Simulation summary

compound & symmetry & functional & result \\
\hline
orthorhombic WRh$_{2}$Pd & Pmmn, #59 & DFT-r2SCAN & ⟨V$_{Bader}$⟩(W) 13.4 Å3; ⟨V$_{Bader}$⟩(Rh) 14.7 Å3; ⟨V$_{Bader}$⟩(Pd) 14.4 Å3 \\
Ba2PbNpO6 & C2/m & r2SCAN+U & ⟨V$_{Bader}$⟩(Ba) 24.7 Å3; ⟨V$_{Bader}$⟩(Pb) 20.3 Å3; ⟨V$_{Bader}$⟩(Np) 13.8 Å3; ⟨V$_{Bader}$⟩(O) 15.1 Å3 \\
orthorhombic V$_{2}$N & Pbcn, #60 & DFT-r2SCAN & ⟨V$_{Bader}$⟩(V) 10.7 Å3; ⟨V$_{Bader}$⟩(N) 9.5 Å3 \\
triclinic Pr$_{2}$GeO$_{4}$(CN$_{2}$) & P-1, #2 & DFT-r2SCAN & ⟨V$_{Bader}$⟩(Pr) 17.3 Å3; ⟨V$_{Bader}$⟩(Ge) 8.2 Å3; ⟨V$_{Bader}$⟩(C) 6.4 Å3; ⟨V$_{Bader}$⟩(O) 14.7 Å3; ⟨V$_{Bader}$⟩(N) 16.8 Å3 \\
tetragonal Ti$_{5}$CuIn$_{4}$ & P4/mmm, #123 & DFT-r2SCAN & ⟨V$_{Bader}$⟩(Ti) 13.3 Å3; ⟨V$_{Bader}$⟩(Cu) 18.4 Å3; ⟨V$_{Bader}$⟩(In) 24.0 Å3 \\
Tm3Co11B4 & P6/mmm & DFT-r2SCAN & ⟨V$_{Bader}$⟩(Tm) 13.7 Å3; ⟨V$_{Bader}$⟩(Co) 12.1 Å3; ⟨V$_{Bader}$⟩(B) 8.2 Å3 \\
orthorhombic MnGa$_{3}$ & Pnma, #62 & DFT-r2SCAN & ⟨V$_{Bader}$⟩(Mn) 13.1 Å3; ⟨V$_{Bader}$⟩(Ga) 16.8 Å3 \\
orthorhombic Zr$_{5}$Ru$_{6}$In & Immm, #71 & DFT-r2SCAN & ⟨V$_{Bader}$⟩(Zr) 12.8 Å3; ⟨V$_{Bader}$⟩(Ru) 20.8 Å3; ⟨V$_{Bader}$⟩(In) 16.6 Å3 \\
La4CuZnRh2O12 & P-1 & r2SCAN+U & ⟨V$_{Bader}$⟩(La) 17.4 Å3; ⟨V$_{Bader}$⟩(Cu) 8.5 Å3; ⟨V$_{Bader}$⟩(Zn) 8.3 Å3; ⟨V$_{Bader}$⟩(Rh) 10.7 Å3; ⟨V$_{Bader}$⟩(O) 11.8 Å3 \\
Y2Co5B2 & Cmcm & DFT-r2SCAN & ⟨V$_{Bader}$⟩(Y) 13.8 Å3; ⟨V$_{Bader}$⟩(Co) 13.2 Å3; ⟨V$_{Bader}$⟩(B) 8.5 Å3 \\
Bi3ScS6 & P21/m & r2SCAN+rVV10 & ⟨V$_{Bader}$⟩(Bi) 23.0 Å3; ⟨V$_{Bader}$⟩(Sc) 10.9 Å3; ⟨V$_{Bader}$⟩(S) 26.9 Å3 \\
orthorhombic CaHf$_{2}$WO$_{8}$ & Cmmm, #65 & DFT-r2SCAN & ⟨V$_{Bader}$⟩(Ca) 11.1 Å3; ⟨V$_{Bader}$⟩(Hf) 10.3 Å3; ⟨V$_{Bader}$⟩(W) 8.6 Å3; ⟨V$_{Bader}$⟩(O) 13.9 Å3 \\